First-principles data

With optB86b-vdW, we obtain for Mn2SnSe4 (Cmmm) an average DOS within approximately ±0.2 eV of the Fermi level of 0.176 states/eV per atom and a maximum local spin moment of 4.129 μB.
With GFN1-xTB (tight binding), we obtain for B2NP (R3m) a hole effective mass (harmonic mean over directions) of 0.321 m0, a G_Hill of 170.8 GPa, an E_Hill of 404.6 GPa, a c11 of 412.3 GPa and a c12 of 83.89 GPa.
With r2SCAN+D3(BJ), we obtain for InSnTe3 (P-31m) a heat of formation of -0.27 eV/atom.
Calculations on In3SeS (P2/m) with DFT-r2SCAN yield an average DOS within approximately ±0.4 eV of the Fermi level of 0.202 states/eV per atom, a highest Gamma-point phonon wavenumber of the calculated cell of 211.7 cm^-1 and an In3Se2–In3S2 mixing energy (R-3m endmembers as reference) of 5.164 meV atom⁻¹.
Calculations on CuAgHgSnSe2Te2 (C2) with LAK (remark: doubtful: it includes the strain energy of another functional's geometry) yield a heat of formation of -0.21 eV/atom.
With DFT-PBEsol, we obtain for Li2WOF5 (Cm) an average DOS within approximately ±0.2 eV of the Fermi level of 0.584 states/eV per atom, a G_Hill of 35.62 GPa, an E_Hill of 89.27 GPa, a Poisson's ratio (Voigt–Reuss–Hill average) of 0.253, a longitudinal acoustic velocity (polycrystalline average) of 4.491 km s⁻¹ and a speed of sound (shear waves, polycrystal) of 2.582 km s⁻¹.
Calculations on dolomite CaMgC2O6 (+1.5% [0001] uniaxial strain) with DFT (LDA) yield a computed electronic band gap of 4.94 eV.
With PBEsol+D3(BJ), we obtain for CdZn5S4Se2 (P3m1) (+1.12% [11-20]/[1-100] shear strain) a computed electronic band gap of 0.67 eV.